First-principles data

HfPtSi₂ (space group Pmn2₁, #31), (010) slab, 17.1 Å thick
functional: DFT (PBEsol)
average distance from each atom to its closest neighbor: 2.522 Å
distance between the top and bottom atomic planes of the slab: 15.89 Å
minimum interatomic distance: 2.356 Å

KO₃Br (space group R3m, #160), (112̄0) slab, 8.9 Å thick
functional: r2SCAN meta-GGA
average distance from each atom to its closest neighbor: 1.887 Å
distance between the top and bottom atomic planes of the slab: 7.880 Å
minimum interatomic distance: 1.658 Å